Simulation summary

A pair made of a substitutional In dopant and a substitutional N dopant (In_Ge–N_Ge) in diamond-cubic germanium (in its lowest form at each charge) was studied in DFT-HSE06, where its relaxation volume (charge 0) equals -16.6 Å³, its slope of the formation energy with tensile biaxial strain in the (001) plane (charge 0) equals 97 meV/%, its slope of the formation energy with tensile strain under uniaxial stress along [110] (charge 0, minimum over orientations) equals 43 meV/% and its slope of the formation energy with tensile strain under uniaxial stress along [110] (charge 0, maximum over orientations) equals 53 meV/%.
A pair made of S substituting for C and vanadium substituting for Si in 4H-silicon carbide (P6₃mc, hexagonal) (in its lowest form at each charge) was studied in DD-r2SCAN (remark: not checked against measurements), where its relaxation volume (charge 0) equals 14.6 Å³, its slope of the formation energy with tensile biaxial strain in the (001) plane (charge 0) equals -530 meV/%, its slope of the formation energy with tensile strain under uniaxial stress along [100] (charge 0, minimum over orientations) equals -214 meV/% and its slope of the formation energy with tensile strain under uniaxial stress along [100] (charge 0, maximum over orientations) equals -206 meV/%.
A pair made of F substituting for O and S substituting for O (F_O–S_O) in m-hafnium oxide (in its lowest form at each charge) was studied in DD-r2SCAN (remark: not checked against measurements), where its relaxation volume (charge +1, Fermi level at the valence band top) equals 2.3 Å³, its relaxation volume (charge +1, Fermi level at the conduction band bottom) equals 3.5 Å³, its slope of the formation energy with tensile biaxial strain in the (001) plane (charge +1, Fermi level at the valence band top) equals -270 meV/% and its slope of the formation energy with tensile strain under uniaxial stress along [100] (charge +1, Fermi level at the valence band top) equals 17 meV/%.
A pair made of Cd substituting for In and a P vacancy (Cd_In–V_P) in zinc-blende indium phosphide (F-43m, cubic) (in its lowest form at each charge) was studied in DFT-r2SCAN, where its relaxation volume (charge 0) equals -11.5 Å³, its slope of the formation energy with tensile biaxial strain in the (001) plane (charge 0, minimum over orientations) equals 26 meV/%, its slope of the formation energy with tensile biaxial strain in the (001) plane (charge 0, maximum over orientations) equals 81 meV/%, its slope of the formation energy with tensile strain under uniaxial stress along [110] (charge 0, minimum over orientations) equals 7 meV/% and its slope of the formation energy with tensile strain under uniaxial stress along [110] (charge 0, maximum over orientations) equals 74 meV/%.
Mo substituting for Zr (Mo_Zr) in monoclinic zirconia (in its lowest form at each charge) was studied in DFT-r2SCAN (remark: not checked against measurements), where its relaxation volume (charge +2, Fermi level at the valence band top) equals -6.1 Å³, its relaxation volume (charge +2, Fermi level at the conduction band bottom) equals -5.9 Å³, its slope of the formation energy with tensile biaxial strain in the (001) plane (charge +2, Fermi level at the valence band top) equals 154 meV/% and its slope of the formation energy with tensile strain under uniaxial stress along [100] (charge +2, Fermi level at the valence band top) equals 105 meV/%.
Within DFT-r2SCAN, a pair made of a substitutional Au dopant and a substitutional Sn dopant (Au_Si–Sn_Si) in diamond cubic silicon (in its lowest form at each charge) (remark: the spin is unsure) is found to have a relaxation volume (charge 0) of 13.9 Å³, a slope of the formation energy with tensile biaxial strain in the (001) plane (charge 0, minimum over orientations) of -166 meV/%, a slope of the formation energy with tensile biaxial strain in the (001) plane (charge 0, maximum over orientations) of -77 meV/%, a slope of the formation energy with tensile strain under uniaxial stress along [110] (charge 0, minimum over orientations) of -148 meV/% and a slope of the formation energy with tensile strain under uniaxial stress along [110] (charge 0, maximum over orientations) of -3 meV/%.
A pair made of Si substituting for Al and Y substituting for Al (Si_Al–Y_Al) in alpha-alumina (in its lowest form at each charge) was studied in DFT-HSE06 (remark: not checked against measurements), where its relaxation volume (charge -1, Fermi level at the valence band top) equals 23.6 Å³, its relaxation volume (charge -1, Fermi level at the conduction band bottom) equals 15.4 Å³, its slope of the formation energy with tensile biaxial strain in the (001) plane (charge -1, Fermi level at the valence band top) equals -717 meV/% and its slope of the formation energy with tensile strain under uniaxial stress along [100] (charge -1, Fermi level at the valence band top) equals -251 meV/%.
Within HSEsol, a pair made of Al substituting for Si and As substituting for Si (Al_Si–As_Si) in α-quartz silica (in its lowest form at each charge) (remark: not checked against measurements) is found to have a relaxation volume (charge 0) of 3.8 Å³, a slope of the formation energy with tensile biaxial strain in the (001) plane (charge 0) of -13 meV/%, a slope of the formation energy with tensile strain under uniaxial stress along [100] (charge 0, minimum over orientations) of -20 meV/% and a slope of the formation energy with tensile strain under uniaxial stress along [100] (charge 0, maximum over orientations) of 14 meV/%.
A pair made of F substituting for O and N substituting for O (F_O–N_O) in zircon-type hafnium silicate (in its lowest form at each charge) was studied in DFT-HSE06 (remark: not checked against measurements), where its relaxation volume (charge 0) equals 3.1 Å³, its slope of the formation energy with tensile biaxial strain in the (001) plane (charge 0) equals -48 meV/%, its slope of the formation energy with tensile strain under uniaxial stress along [100] (charge 0, minimum over orientations) equals -51 meV/% and its slope of the formation energy with tensile strain under uniaxial stress along [100] (charge 0, maximum over orientations) equals 5 meV/%.
Within DFT-r2SCAN, C on O's site next to a vacancy of O in α-quartz GeO2 (P3121) (in the lowest form on its migration path) (remark: a rival form or path lies close; not checked against measurements) is found to have a relaxation volume (charge -2, Fermi level at the valence band top) of -12.0 Å³ and a relaxation volume (charge -2, Fermi level at the conduction band bottom) of -25.3 Å³.